Crystal; Space group; Case; Method; Remark; Total magnetic moment per atom [μ_B/atom]
GaCoF6; R-3; at the lattice parameters of CrCoF6; r2SCAN+rVV10; -; 0.50
VGeO4; I41md; -; HSEsol; -; 0.17
Ba2RuFeO6; Fm-3m; -0.75% uniaxial strain along [111]; r2SCAN meta-GGA; -; 0.80
Fe2Au3Ge; P63/mmc; -; rev-vdW-DF2; -; 1.00
HfFeGa2; Cmcm; -; DFT (PBEsol); -; 0.27
KMoOsO6; P-31m; -; DFT (PBEsol); doubtful; 0.02
Hf4Fe4Au2Rh2AlIn3; Fmm2; -; r2SCAN meta-GGA; -; 0.40
RbCoSe2; C2/c; -; DFT (PBEsol); -; 0.00